Simulation summary

[PBE] LuIr2Ge (I4/mmm), no spin: ΔHf = -0.47 eV per atom
[HSE06] MgZr2I6 (P-3m1, #164): theoretical smallest direct gap = 1.46 eV